Task: estimate the r2SCAN result for a disordered solid solution of Ti0.5Ta0.5Fe2 [No. 194].
Answer: mean separation between nearest-neighbor titanium atoms 2.95 Å, average Ti–Ta bond length 2.97 Å, average Ti–Fe bond length 2.84 Å, mean separation between nearest-neighbor tantalum atoms 2.97 Å and average Ta–Fe bond length 2.84 Å

Task: estimate the r2SCAN result for a random alloy of Nb0.5Ti1.5AlC [P63/mmc].
Answer: average Nb–C bond length 2.16 Å and average Ti–C bond length 2.11 Å

Q: What does r2SCAN give for a disordered solid solution of Ta0.222Mo0.778Si2 [No. 180] (remark: Its Ta was calculated without spin, though such an ion may have a moment. In our three tests the state with spin was the lower, so these values may be a wrong state's)?
A: The average Ta–Si bond length is 2.64 Å and the average Mo–Si bond length is 2.63 Å.

Q: What does r2SCAN+rVV10 give for a disordered solid solution of In0.938Mo0.062P [No. 216]?
A: The average In–P bond length is 2.55 Å and the average Mo–P bond length is 2.39 Å.

Q: What does r2SCAN+rVV10 give for a disordered solid solution of Ag0.5Cu0.5InSe2 [No. 122]?
A: The average Ag–Se bond length is 2.62 Å and the average Cu–Se bond length is 2.42 Å.

Task: estimate the r2SCAN result for a disordered solid solution of Ba0.1Sr0.9MoO4 [No. 88].
Answer: average Ba–O bond length 2.71 Å and average Sr–O bond length 2.61 Å

Q: What does r2SCAN give for a disordered solid solution of Cu2Hg0.25Mn0.75SnS4 [No. 121]?
A: The average Hg–S bond length is 2.55 Å and the average Mn–S bond length is 2.42 Å.

Task: estimate the r2SCAN+rVV10 result for a disordered solid solution of Cd0.75Mn0.25Se [No. 186].
Answer: average Cd–Se bond length 2.64 Å and average Mn–Se bond length 2.53 Å

Task: estimate the r2SCAN+rVV10 result for a random alloy of Pb0.486Ca0.514Te [Fm-3m].
Answer: average Pb–Te bond length 3.24 Å and average Ca–Te bond length 3.19 Å

Task: estimate the r2SCAN+rVV10 result for a random alloy of CuGaTe0.208Se1.792 [I-42d].
Answer: average Cu–Te bond length 2.53 Å, average Cu–Se bond length 2.40 Å, average Ga–Te bond length 2.58 Å and average Ga–Se bond length 2.43 Å

Q: What does r2SCAN+rVV10 give for a disordered solid solution of Cd0.938V0.062S [No. 186]?
A: The average Cd–S bond length is 2.53 Å and the average V–S bond length is 2.41 Å.

Q: What does r2SCAN give for a disordered solid solution of Ag0.746Pt0.254 [No. 225]?
A: The mean separation between nearest-neighbor silver atoms is 2.87 Å, the average Ag–Pt bond length is 2.86 Å and the mean separation between nearest-neighbor platinum atoms is 2.81 Å.

Q: What does r2SCAN give for a random alloy of Y0.5Sc1.5O3 [Ia-3]?
A: The average Y–O bond length is 2.24 Å and the average Sc–O bond length is 2.14 Å.

Q: What does r2SCAN give for a disordered solid solution of Pt3In0.5Mn0.5 [No. 221]?
A: The average Pt–In bond length is 2.83 Å and the average Pt–Mn bond length is 2.78 Å.

Task: estimate the r2SCAN result for a disordered solid solution of Mo0.5Mn0.5B [No. 63].
Answer: average Mo–B bond length 2.32 Å and average Mn–B bond length 2.27 Å

Task: estimate the r2SCAN result for a disordered solid solution of La0.25Bi0.75VO4 [No. 141].
Answer: average La–O bond length 2.50 Å and average Bi–O bond length 2.45 Å

Task: estimate the r2SCAN+U result for a disordered solid solution of Fe0.25Al0.75BO3 [No. 167].
Answer: average Fe–O bond length 2.02 Å and average Al–O bond length 1.93 Å

Task: estimate the r2SCAN+U result for a disordered solid solution of Zn0.75Fe0.25V2O4 [No. 88].
Answer: average Zn–O bond length 1.97 Å and average Fe–O bond length 2.00 Å

Q: What does r2SCAN+U give for a disordered solid solution of GdV0.5Al0.5O3 [No. 62]?
A: The average V–O bond length is 2.00 Å and the average Al–O bond length is 1.93 Å.

Task: estimate the r2SCAN result for a random alloy of Lu2Ti1.3Sn0.7O7 [Fd-3m].
Answer: average Ti–O bond length 1.95 Å and average Sn–O bond length 2.04 Å

Q: What does r2SCAN give for a disordered solid solution of C0.931Si0.069 [No. 227]?
A: The mean separation between nearest-neighbor carbon atoms is 1.57 Å, the average C–Si bond length is 1.77 Å and the mean separation between nearest-neighbor silicon atoms is 2.02 Å.

Q: What does r2SCAN+U give for a disordered solid solution of ZnVRhO4 [No. 141]?
A: The average V–O bond length is 2.03 Å and the average Rh–O bond length is 2.05 Å.

Q: What does r2SCAN give for a disordered solid solution of Sc0.5Bi0.5VO4 [No. 141]?
A: The average Sc–O bond length is 2.29 Å and the average Bi–O bond length is 2.42 Å.

Task: estimate the r2SCAN+U result for a random alloy of V0.25Ti0.75O2 [C2/m].
Answer: average V–O bond length 1.92 Å and average Ti–O bond length 1.95 Å

Task: estimate the r2SCAN result for a disordered solid solution of (Al0.75Sc0.25)2O3 [No. 167].
Answer: average Al–O bond length 1.94 Å and average Sc–O bond length 2.08 Å

Q: What does r2SCAN give for a disordered solid solution of ZnSeS (50.9% S) [No. 216]?
A: The average Zn–Se bond length is 2.44 Å and the average Zn–S bond length is 2.35 Å.

Task: estimate the r2SCAN result for a disordered solid solution of Sr0.25Ba0.75WO4 [No. 88].
Answer: average Sr–O bond length 2.65 Å and average Ba–O bond length 2.75 Å

Q: What does r2SCAN give for a disordered solid solution of Nb0.5Mo0.5Pt [No. 51]?
A: The mean separation between nearest-neighbor niobium atoms is 2.86 Å, the average Nb–Mo bond length is 2.79 Å, the average Nb–Pt bond length is 2.82 Å, the mean separation between nearest-neighbor molybdenum atoms is 2.76 Å and the average Mo–Pt bond length is 2.81 Å.

Q: What does r2SCAN+rVV10 give for a disordered solid solution of In0.964La0.036P [No. 216]?
A: The average In–P bond length is 2.55 Å and the average La–P bond length is 2.81 Å.

Task: estimate the r2SCAN result for a disordered solid solution of Ti0.25Sc0.75Rh3 [No. 221].
Answer: average Ti–Rh bond length 2.70 Å and average Sc–Rh bond length 2.75 Å

Task: estimate the r2SCAN+rVV10 result for a disordered solid solution of Sb2S2.688Se0.312 [No. 62].
Answer: average Sb–S bond length 2.57 Å and average Sb–Se bond length 2.70 Å

Q: What does r2SCAN give for a disordered solid solution of Ta2.875Ru0.125N5 [No. 63]?
A: The average Ta–N bond length is 2.09 Å and the average Ru–N bond length is 2.06 Å.